## reaction Mo(CH2CHCH2)Cp(CO)2* → MoCp(CO)2* + CH2CHCH2* on Mo(321)
harmonic transition-state theory on rev-vdW-DF2 results
remark: this method missed its lab check on barriers; DFT didn't follow the whole path
300 °C reverse rate constant per site at unit coverages, log10(k/s⁻¹): -2.1